PtCoSi (#6) (at the lattice parameters of PtPdSi) was studied in GGA-PBEsol, where its avg. NN distance r<sub>NN</sub> equals 2.384 Å and its d<sub>avg</sub> (Co site to first-shell neighbours) equals 2.597 Å.
ordered Mg<sub>0.5</sub>Zn<sub>0.5</sub>O (#156) ((0001)-plane biaxial strain: +1.6%, cell clamped out of plane) was studied in GGA-PBE, where its avg. NN distance r<sub>NN</sub> equals 2.018 Å, its distance from zinc to the closest atom in its first coordination shell equals 2.021 Å and its longest center-to-vertex distance in the Zn coordination polyhedron equals 2.038 Å.